{"formula": "Zr₂Fe₂Ca₃SiO₁₂", "sg": "I4₁/acd", "xc": "derived from Berry phases for the Born charges (r2SCAN)", "maximum principal value of the zirconium Born effective charge tensor [e]": 6.47}